Computed values

| Crystal | Case | Functional | Remark | ¹⁷O quadrupole coupling C_Q (eQV_zz/h) [MHz] |
|---|---|---|---|---|
| amorphous InGaZnO4 of low density (5.53 g/cm³) | O atom (bonded to 2 In and 2 Zn; 3.53 Å from the defect) at an O vacancy with one H 2.7 Å away (charge -1; as H on metal; the missing O was bonded to 1 Ga and 2 Zn; the metals nearest to the vacant site are Ga at 1.4 Å, Zn at 1.8 Å, Ga at 2.9 Å, Zn at 3.4 Å and Ga at 3.7 Å) | LAK on r2SCAN geometries | such values missed their lab check; a learned potential made the glass; metals trap two of the electrons, and in HSE06 such forms are almost never as stable as charge +1 | -3.14 |
| non-crystalline In–Ga–Zn oxide with [In]:[Ga]:[Zn] = 1:4:1 | O atom (bonded to 3 Ga at 1.84 to 2.01 Å), defect-free, melt-quenched sample 3 | LAK on r2SCAN geometries | such values missed their lab check; a learned potential made the glass; the sign means little, as η is near 1 | -3.23 |
| amorphous Ga-Zn-O with Ga:Zn = 1:1 | O atom (bonded to 2 Ga and 1 Zn; 2.97 Å from the defect) at interstitial H (charge -1; as H on metal; nearest metals Zn at 1.6 Å, Zn at 1.7 Å, Ga at 2.8 Å, Ga at 3.3 Å and Zn at 3.4 Å) | HSE06 on r2SCAN geometries | such values missed their lab check; a learned potential made the glass; usually not the lowest form at this charge; includes a lasting rearrangement of the glass | 5.95 |
| amorphous In-Ga-O with In:Ga = 1:2 | O atom (bonded to 3 Ga at 1.84 to 1.90 Å), defect-free, melt-quenched sample 4 | LAK on r2SCAN geometries | such values missed their lab check; a learned potential made the glass | 4.84 |